At the r2SCAN+rVV10 level, the etch step (*O)SiF3 + CH3F(g) → *OCH3 + SiF4(g) (CH3F breaking the last Si-O back bond; once the site has reacted with 2 HF) on amorphous SiO₂ with a surface OH density of 4.1 nm⁻² (at the Si atom initially coordinated to three F at 1.56, 1.57 and 1.57 Å and one O at 1.60 Å, breaking the 1.60 Å bond, 1.45 nm² supercell) (remark: one patch of a glass that a learned potential made; one site of one small amorphous model; the surface is metastable, as it has a lower form; charges from the smooth valence density) shows a net atomic charge of the reacting Si in the TS from Bader analysis of 3.30 e, a net atomic charge of the reacting O in the TS from Bader analysis of -1.52 e, a net atomic charge of the reacting C in the TS from Bader analysis of 0.05 e and a net atomic charge of the reacting F in the TS from Bader analysis of -0.76 e.

At the r2SCAN+rVV10 level, the reaction Hf(NEtMe)4 → HfC12H32N4* (in which the surface's N-Si bond parts; Hf(NEtMe)4 = tetrakis(ethylmethylamido)hafnium) on non-crystalline Si₃N₄ with 4.3 surface NH₂ and 4.3 surface NH per square nanometer (2.33 nm² surface unit cell) (remark: one patch of a glass that a learned potential made; other bonds change too; the slab has a lower form) shows a partial charge of the reacting Si atom at the transition state from Bader analysis of 3.07 e.

According to r2SCAN+rVV10, the reaction C3H8(g) → CH(CH3)2* + H* (dissociative adsorption; CH(CH3)2 goes to the Si atom and H to the C atom) at two bonded surface atoms (bare Si and bare C) on otherwise H-passivated 4H-SiC(11-20) (surface cell area 1.07 nm²) has a QTAIM (Bader) charge of the reacting Si atom at the transition state of 2.81 e and a QTAIM (Bader) charge of the reacting H atom at the transition state of 0.15 e.